We ran optB88-vdW on a sheet of MoSTe in P-3m1 (1 layer) and found that its computed bandgap energy is 1.16 eV.
When ordered Si2Sn0.5Ge0.5C in #6 is calculated with r²SCAN (remark: doubtful), the m_e* is 0.32 m_0.
When a neutral Bi-on-Sn antisite in Cu2SnBi in #187 (32-atom cell) is calculated with GGA-PBEsol, the avg. 1NN radial relaxation around the defect (+ outward, − inward) is 0.050 angstrom and the maximum displacement of a host atom from its unrelaxed position is 0.051 angstrom.
We ran optB88-vdW on the (100) surface of Pt3Ge2 in Cmcm (3.5 Å film) and found that its CBM depth below vacuum is 5.03 eV.
When Y2Sc2InN5 in #139 is calculated with HSE, the computed largest energy gap near the Fermi level is 1.279 eV and the computed HOMO-LUMO energy gap ΔE_HL is 1.279 eV.
We ran revTPSS on ordered Cd0.5Hg0.5S in #31 (remark: doubtful: it includes the strain energy of another functional's geometry) and found that its ΔE_f is -0.32 eV atom⁻¹.
When NaFeO2 in R-3m is calculated with RPBE, the mean density of states in a window of roughly ±0.2 eV centred on E_F is 0.678 states/eV per atom, the average electron speed at the Fermi level is 0.544 10⁵ m/s, the spin polarization around the Fermi energy is -100 % and the max. atomic spin moment m_s is 0.857 μB. When NaFeO2 (β, Pna21) is measured, the ordered moment is 4.2 μB (for Fe, 290 K).
We ran RPBE on the Li2FCl(11-20) surface in #156 (7.1 Å film) and found that its CBM depth below vacuum is 1.56 eV.
When ordered PbZr0.5Hf0.25Ti0.25O3 in #38 is calculated with GGA-PBEsol, the E_mix (ref. Pb2ZrTiO6 and Pb2ZrHfO6, both Pmm2) is 4.179 meV per atom.
We ran r²SCAN on a neutral O vacancy (next to 2 In and 4 Na) in InNa3O2 in #47 (24-atom cell, from the pure elements) and found that its energy of formation is 1.46 eV.
When a neutral Pd-on-Ni antisite in PdNiSi in P31m (27-atom cell) is calculated with GGA-PBE, the mean density of states in a window of roughly ±0.4 eV centred on E_F is 0.248 states/eV per atom.
When the fcc ruthenium(111) surface (13.2 Å film) is calculated with GGA-PBE, the mean density of states in a window of roughly ±0.2 eV centred on E_F is 1.336 states/eV per atom.
We ran PBE+D3(BJ) on a 2D form of AsP in #5 (3 layers) and found that its mean nearest-neighbour (NN) spacing is 2.308 angstrom, its separation of the outermost nuclei along the surface normal is 12.94 angstrom and its mean interlayer spacing ⟨d⟩ is 5.234 angstrom.
We ran PBE+D3(BJ) on a 2D form of InSbTe3 in #160 (3 layers) (remark: doubtful) and found that its work function φ is 4.47 eV.
When ordered AlAs0.5P0.5 in #115 is calculated with PET-OMAD-S+D3(BJ) (machine-learned potential), the volume is 21.1 Å³ per atom.
When the TiSnSe4(110) surface in #74 (7.8 Å film) is calculated with GGA-PBEsol, the surface energy σ is 0.29 J m⁻².
We ran GGA-PBEsol on a neutral Ga interstitial in Y3Sc4GaN8 in Pmmm (32-atom cell) and found that its computed HOMO-LUMO energy gap ΔE_HL is 0.000 eV.
We ran GGA-PBEsol on In2TaSbO8 in #8 and found that its volume is 12.8 Å³ per atom.
We ran GGA-PBEsol on ZrSiC2 in #160 (remark: doubtful: it includes the strain energy of another functional's geometry) and found that its ΔE_f is 0.01 eV atom⁻¹.
We ran DFT-LDA on the chalcopyrite silver indium telluride(110) surface (4.5 Å film) and found that its CBM depth below vacuum is 4.06 eV.
We ran DFT-LDA on NbMo2 in #164 and found that its volume is 15.8 Å³ per atom.
We ran GGA-PBEsol on MnFeP2 in #31 and found that its cell parameter a is 2.948 angstrom, its b lattice parameter is 5.178 angstrom, its lattice parameter c is 5.774 angstrom, its density is 6.508 g/cc, its mean nearest-neighbour (NN) spacing is 2.220 angstrom and its shortest interatomic contact is 2.218 angstrom.
We ran r²SCAN on the orthorhombic KCNS(010) surface (13.1 Å film) and found that its ionization energy is 6.20 eV.
When the (100) surface of LaCuOSe in P4/nmm (6.0 Å film) is calculated with HSE, the CBM depth below vacuum is 2.02 eV.